| crystal | system | functional | result |
|---|---|---|---|
| the transition state of the gas-phase ligand exchange Ti(N(CH3)2)2Cl2 + SiH2Cl2 → Ti(N(CH3)2)Cl3 + SiH2ClN(CH3)2 | singlet path, step 1 of 2 | ωB97X-D3(BJ) | Ti-N distance (bond that the reaction breaks) 1.91 Å; Ti-N Mayer bond order (bond that the reaction breaks) 0.92; Si-Cl distance (bond that the reaction breaks) 2.07 Å; Si-Cl Mayer bond order (bond that the reaction breaks) 1.05; Ti-Cl distance (bond that the reaction forms) 2.97 Å; Ti-Cl Mayer bond order (bond that the reaction forms) 0.21 |
| third transition state in the aqueous cleavage of the Ti-N bond of Ti(OH)3-NHTi(OH)3 (a cluster model of the oxidised surface of a nitride of Ti) by H2O2 (keeping its O-O bond) | 3 further explicit waters, etchant at 1 mol/L, a path on which the metal first binds the new group; at this point: H transfer | B3LYP-D4/C-PCM | Ti-N distance (bond to the leaving group) 2.225 Å; magnitude of the imaginary frequency 769 cm-1 |